Calculated properties

| Crystal | Symmetry | Functional | Result |
|---|---|---|---|
| Pd3RuSc10 | P6_3/mmc | DFT-r2SCAN | Js 0.036 T; Fermi-level spin polarization -13 % |
| AsMnPd4Pt | P4/mmm | DFT-r2SCAN | Js 0.49 T; Fermi-level spin polarization 39 % |
| BaO6PdRu | P312 | DFT-r2SCAN | Js 0.17 T; Fermi-level spin polarization 100 % |
| FeMn3N4 | I-42m | DFT-r2SCAN | Js 0.92 T; Fermi-level spin polarization 95 % |
| CuMnTe3 | P-1 | DFT-r2SCAN | Js 0.28 T; Fermi-level spin polarization -1 % |
| F6NaU | Fm-3m | r²SCAN+U | Js 0.070 T |
| La4Sn2N | P21/m | DFT-r2SCAN | Js 0.045 T; Fermi-level spin polarization 24 % |
| Mn3Se2Sn2 | R-3m | DFT-r2SCAN | Js 0.28 T; Fermi-level spin polarization -13 % |